Simulation summary

transition state of sulfur in-diffusion at the scandium-terminated ScSi(010) surface, axes c < a < b, 1.7 S atoms/nm², between its most stable site on the surface and that up to 2.15 Å deep
functional: rev-vdW-DF2
remark: run without spin, though it may be magnetic; a whole plane shifted sideways, so it may depend on the slab's size; the saddle leads to a state with a displaced host atom
height of the sulfur atom over the uppermost atoms of the pristine surface: -2.49 Å
d_min(S–Si): 2.14 Å
d_min(S–Sc): 2.41 Å
partial charge on S from Bader analysis: -1.50 e